Ta [P42/mnm], interstitial He, another low site, He next to 4 Ta, 1.83 Å from the nearest ideal Ta site / RPBE on rescaled r2SCAN geometries (remark: not checked against measurements) / relative energy (above r2SCAN's most stable site, which has He next to 4 Ta; without zero-point energy): -0.01 eV
hexagonal cobalt [P63/mmc], interstitial He, ferromagnetic, another low site, He next to 4 Co, 1.39 Å from the nearest ideal Co site / r2SCAN on rescaled RPBE geometries (remark: not checked against measurements; this functional tends to overestimate metals' moments) / relative energy (above RPBE's most stable site, which has He next to 3 Co; without zero-point energy): 0.01 eV